DFT results

Task: estimate the r²SCAN result for Sr3WO6 in C2/m (+2% biaxial strain in the (010) plane).
Answer: electron band mass 1.00 m0

Q: What does GGA-PBEsol give for monoclinic Mg6TeSe5 in C2/m, no. 12 (remark: doubtful)?
A: The electron band mass is 0.27 m0.

Task: estimate the rev-vdW-DF2 result for orthorhombic CCl2F3I in Cmce, no. 64 (+2.4% uniaxial strain along [001], other dimensions held).
Answer: electron band mass 2.99 m0

Q: What does GGA-PBEsol give for monoclinic Hg3HfSe2Br6 in P21/c, no. 14 (+2.25% shear strain between [100] and [010]) (remark: doubtful)?
A: The electron band mass is 0.40 m0.

Q: What does r²SCAN+D4 give for monoclinic C26H16O2 in P21/c, no. 14 (at 1.5 GPa)?
A: The electron band mass is 1.15 m0.

Q: What does HSE give for tetragonal Cs2SnF4I2 in I4/mmm, no. 139?
A: The electron band mass is 0.49 m0.

Q: What does TASK give for triclinic TeSe3O in P1, no. 1?
A: The electron band mass is 1.09 m0.

Q: What does GGA-PBEsol give for rhombohedral ZnAl4As4S in R3m, no. 160 (remark: doubtful)?
A: The electron band mass is 0.16 m0.

Task: estimate the r²SCAN result for rhombohedral Cd7Se5Te2 in R3m, no. 160.
Answer: electron band mass 0.08 m0

Task: estimate the PBEsol+D3 result for rhombohedral Ga3Al5PAs7 in R3m, no. 160 (remark: doubtful).
Answer: electron band mass 0.09 m0

Q: What does HLE16 give for hexagonal NaGaPH in P63mc, no. 186?
A: The electron band mass is 0.20 m0.

Task: estimate the r²SCAN result for rhombohedral Li7TaO6 in R3, no. 146 (+1.5% shear strain between [11-20] and [1-100]) (remark: doubtful).
Answer: electron band mass 2.68 m0

Task: estimate the vdW-DF-cx result for trigonal SnBi4S7 in P-3m1, no. 164.
Answer: electron band mass 0.19 m0

Q: What does GGA-PBEsol give for rhombohedral Al7NP6 in R3m, no. 160?
A: The electron band mass is 0.28 m0.

Q: What does MS2 give for α-cristobalite silica in P41212, no. 92?
A: The electron band mass is 0.52 m0.
Experiment gives SiO2 (amorphous) an electron mass of 0.5 m_e (film, tunnelling effective mass, thermally grown thin oxide, Fowler-Nordheim tunnelling).

Q: What does PBEsol+D3 give for MgCd2Se3 in P3m1?
A: The electron band mass is 0.10 m0.

Q: What does rev-vdW-DF2 give for CsAu in Pm-3m (at 8 GPa) (remark: doubtful)?
A: The electron band mass is 0.17 m0.

Q: What does LDA give for triclinic C8H6N2O2Se4 in P-1, no. 2 (+1.6% biaxial strain in the (100) plane, other dimensions held) (remark: doubtful)?
A: The electron band mass is 0.67 m0.

Q: What does rSCAN give for Y2MnS4 in Fd-3m?
A: The electron band mass is 0.29 m0.

Task: estimate the rev-vdW-DF2 result for trigonal Sn3Zr2SSe9 in P3m1, no. 156 (+3% uniaxial strain along [11-20], other dimensions held) (remark: doubtful: the gap is so narrow that the bands may be inverted).
Answer: electron band mass 0.47 m0

Q: What does TASK give for Li4HfS4 in I-42m?
A: The electron band mass is 0.91 m0.

Task: estimate the rev-vdW-DF2 result for trigonal GeSc4Se7 in P-3m1, no. 164.
Answer: electron band mass 0.84 m0

Task: estimate the GGA-PBEsol result for monoclinic Mg4Sn2S3Se3 in Cm, no. 8 (remark: doubtful).
Answer: electron band mass 0.19 m0

Q: What does GGA-PBEsol give for orthorhombic KNaNb2O6 (potassium sodium niobate) in Pmm2, no. 25?
A: The electron band mass is 0.46 m0.

Task: estimate the GGA-PBEsol result for Ge4SSe2Te in R3m (remark: doubtful: it relaxed to a cell whose proportions differ from the given one's by over 8%).
Answer: electron band mass 0.14 m0

Task: estimate the HSE result for monoclinic CsNaZnS2 in C2/c, no. 15 (-3% uniaxial strain along [100]).
Answer: electron band mass 0.27 m0

Q: What does r²SCAN give for orthorhombic Cs2PbClI3 in Immm, no. 71?
A: The electron band mass is 0.22 m0.

Q: What does rVV10 give for triclinic C8H9NSe in P-1, no. 2 (-0.75% biaxial strain in the (001) plane)?
A: The electron band mass is 1.62 m0.

Task: estimate the r²SCAN+rVV10 result for rhombohedral MnSe (manganese selenide) in R-3m, no. 166.
Answer: electron band mass 0.94 m0

Task: estimate the WC result for monoclinic K3BBi2 in C2/c, no. 15.
Answer: electron band mass 0.34 m0

Task: estimate the r²SCAN+rVV10 result for MnAlSi in Pnma (remark: doubtful).
Answer: electron band mass 1.05 m0

Task: estimate the GGA-PBEsol result for rhombohedral Be2Mg3Se2Te3 in R3m, no. 160 (on the lattice of Be2Cd3Se2Te3).
Answer: electron band mass 0.21 m0